gas-phase reaction HMe-amd → CH3NC(CH3)NH + CH3, HMe-amd: N,N'-dimethylacetamidine by ωB97M-V//PBE0-D3(BJ) (remark: not checked against measurements) → reaction enthalpy ΔrH at T = 298 K 331.5 kJ/mol